{"compound": "Pt3Pb2TeS", "space_group": "R3m", "system": "-1.5% uniaxial strain along [0001], other dimensions held", "method": "PBE", "energy relative to the unstrained cell [meV/atom]": 1.856, "uniaxial stress, positive in tension [GPa]": -1.728}
{"compound": "In₄TeSe₂S", "space_group": "Fmm2", "system": "under biaxial strain of -3% in the (001) plane, other dimensions fixed", "method": "PET-OMAD-S (machine-learned potential)", "energy relative to the unstrained cell [meV/atom]": 12.55, "mean in-plane stress, positive in tension [GPa]": -2.693}
{"compound": "CaIn₂Si₂", "space_group": "P4mm", "system": "+1.5% strain along the [001] axis, no transverse cell relaxation", "method": "PET-OMat-S (machine-learned potential)", "energy relative to the unstrained cell [meV/atom]": 0.954, "uniaxial stress, positive in tension [GPa]": 0.726}
{"compound": "SnGeSe2", "space_group": "Pm", "system": "+2.4% shear strain between [001] and [010]", "method": "LDA", "energy relative to the unstrained cell [meV/atom]": 0.608, "shear stress [GPa]": 0.335}
{"compound": "Cs2PdI6", "space_group": "I4/mmm", "system": "+0.5% biaxial strain in the (001) plane", "method": "WC", "energy relative to the unstrained cell [meV/atom]": 0.165, "mean in-plane stress, positive in tension [GPa]": 0.166}
{"compound": "CdHgSTe", "space_group": "P3m1", "system": "+1.2% [0001] uniaxial strain", "method": "Stillinger-Weber (force field)", "energy relative to the unstrained cell [meV/atom]": 0.874, "uniaxial stress, positive in tension [GPa]": 0.809}
{"compound": "MgZnO2", "space_group": "P3m1", "system": "-1.5% biaxial strain in the (0001) plane", "method": "PBEsol+D3(BJ)", "energy relative to the unstrained cell [meV/atom]": 3.219, "mean in-plane stress, positive in tension [GPa]": -3.027}
{"compound": "Ga₃AlSb₄", "space_group": "R3m", "system": "applied [0001]–[11̄00] shear of +2.25%", "method": "LDA", "energy relative to the unstrained cell [meV/atom]": 1.284, "shear stress [GPa]": 0.655}
{"compound": "Lu₂Ni₃Si₅", "space_group": "Ibam", "system": "+2% [010] uniaxial strain", "method": "PET-OMat-S (machine-learned potential)", "energy relative to the unstrained cell [meV/atom]": 2.638, "uniaxial stress, positive in tension [GPa]": 2.833}
{"compound": "MgCuP", "space_group": "Pnma", "system": "applied [100]–[001] shear of +3%", "method": "LDA", "energy relative to the unstrained cell [meV/atom]": 2.507, "shear stress [GPa]": 1.887}
{"compound": "HfPtSe₄", "space_group": "P2/m", "system": "under biaxial strain of +1% in the (100) plane, other dimensions fixed", "method": "r2SCAN+D3(BJ)", "energy relative to the unstrained cell [meV/atom]": 2.053, "mean in-plane stress, positive in tension [GPa]": 1.379}
{"compound": "PbO", "system": "ultrathin sheet, +6% in-plane uniaxial strain perpendicular to the shortest lattice vector", "method": "PBE", "energy relative to the unstrained cell [meV/atom]": 0.487, "uniaxial stress, positive in tension [N/m]": 0.160}
{"compound": "InGaZnO₄", "space_group": "R3m", "system": "+1.6% [112̄0] uniaxial strain", "method": "PET-MAD-S 1.6+D3(BJ) (machine-learned potential)", "energy relative to the unstrained cell [meV/atom]": 1.409, "uniaxial stress, positive in tension [GPa]": 2.480}
{"compound": "B4P2AsSb", "space_group": "Pmm2", "system": "+2% uniaxial strain along [001], other dimensions held", "method": "GFN1-xTB (tight binding)", "energy relative to the unstrained cell [meV/atom]": 4.296, "uniaxial stress, positive in tension [GPa]": 5.128}
{"compound": "AgNO₂", "space_group": "Imm2", "system": "+2.4% [100] uniaxial strain", "method": "PET-MAD-S 1.6+D3(BJ) (machine-learned potential)", "energy relative to the unstrained cell [meV/atom]": 0.502, "uniaxial stress, positive in tension [GPa]": 0.513}
{"compound": "benitoite-type BaZrSi₃O₉", "system": "under biaxial strain of -1.5% in the (0001) plane", "method": "PET-MAD-S 1.6+D3(BJ) (machine-learned potential)", "energy relative to the unstrained cell [meV/atom]": 3.277, "mean in-plane stress, positive in tension [GPa]": -2.512}
{"compound": "alpha-WO₃", "space_group": "P4/ncc", "system": "under biaxial strain of +3% in the (100) plane", "method": "PET-OMAD-S (machine-learned potential)", "energy relative to the unstrained cell [meV/atom]": 13.35, "mean in-plane stress, positive in tension [GPa]": 4.879}
{"compound": "Mo3WS8", "system": "sheet, +0.8% biaxial strain in its plane", "method": "PBE", "energy relative to the unstrained cell [meV/atom]": 1.700, "mean in-plane stress, positive in tension [N/m]": 1.295}
{"compound": "CoMnV₂O₇", "space_group": "C2", "system": "+1.5% [010] uniaxial strain", "method": "MACE-MPA-0 (machine-learned potential)", "energy relative to the unstrained cell [meV/atom]": 0.664, "uniaxial stress, positive in tension [GPa]": 1.118}
{"compound": "MgZnHfSnO6", "space_group": "R3", "system": "+2.4% uniaxial strain along [0001], other dimensions held", "method": "r2SCAN", "energy relative to the unstrained cell [meV/atom]": 5.075, "uniaxial stress, positive in tension [GPa]": 6.220}
{"compound": "NbAs", "space_group": "I4₁md", "system": "+1.5% [100] uniaxial strain", "method": "PBEsol", "energy relative to the unstrained cell [meV/atom]": 2.337, "uniaxial stress, positive in tension [GPa]": 2.860}
{"compound": "In₃GaO₆", "space_group": "R3", "system": "under biaxial strain of -1% in the (0001) plane", "method": "PBEsol", "energy relative to the unstrained cell [meV/atom]": 2.770, "mean in-plane stress, positive in tension [GPa]": -3.508}
{"compound": "α-Ta₅Si₃", "space_group": "I4/mcm", "system": "under biaxial strain of +1% in the (001) plane, other dimensions fixed", "method": "LDA", "remark": "doubtful", "energy relative to the unstrained cell [meV/atom]": 5.274}
{"compound": "Al₂PBi", "space_group": "R3̄m", "system": "under biaxial strain of +1.2% in the (0001) plane", "method": "PET-MAD-S 1.6 (machine-learned potential)", "energy relative to the unstrained cell [meV/atom]": 2.838, "mean in-plane stress, positive in tension [GPa]": 1.806}
{"compound": "CuAu-ordered Ga₂SbAs", "system": "under biaxial strain of +1.6% in the (100) plane, other dimensions fixed", "method": "optB88-vdW", "energy relative to the unstrained cell [meV/atom]": 5.111, "mean in-plane stress, positive in tension [GPa]": 1.816}
{"compound": "InGa₃O₆", "space_group": "R3", "system": "+0.75% [0001] uniaxial strain", "method": "PBEsol", "energy relative to the unstrained cell [meV/atom]": 0.295, "uniaxial stress, positive in tension [GPa]": 1.755}
{"compound": "Hg₃Bi₂S₂Cl₈", "space_group": "C2/m", "system": "under biaxial strain of -3% in the (001) plane", "method": "r2SCAN+D3(BJ)", "energy relative to the unstrained cell [meV/atom]": 8.688, "mean in-plane stress, positive in tension [GPa]": -1.697}
{"compound": "InGa2As2Sb", "space_group": "P3m1", "system": "+4.5% biaxial strain in the (0001) plane, other dimensions held", "method": "PBEsol", "energy relative to the unstrained cell [meV/atom]": 40.86, "mean in-plane stress, positive in tension [GPa]": 5.079}
{"compound": "rutile-type RuO₂", "system": "under biaxial strain of +1% in the (001) plane", "method": "PET-OMAD-S (machine-learned potential)", "energy relative to the unstrained cell [meV/atom]": 2.507, "mean in-plane stress, positive in tension [GPa]": 3.875}
{"compound": "ZrWSn2Se4S4", "space_group": "C2/m", "system": "+1.5% biaxial strain in the (100) plane, other dimensions held", "method": "revPBE", "energy relative to the unstrained cell [meV/atom]": 2.667, "mean in-plane stress, positive in tension [GPa]": 1.040}
{"compound": "BaSrHfTiO₆", "space_group": "P4/nmm", "system": "under biaxial strain of -2.25% in the (001) plane", "method": "CHGNet 0.3.0 (machine-learned potential)", "energy relative to the unstrained cell [meV/atom]": 14.54, "mean in-plane stress, positive in tension [GPa]": -7.952}
{"compound": "ZrTiS2Se2", "system": "sheet, +1% uniaxial strain along a shortest lattice vector", "method": "GFN1-xTB (tight binding)", "energy relative to the unstrained cell [meV/atom]": 0.586, "uniaxial stress, positive in tension [N/m]": 0.451}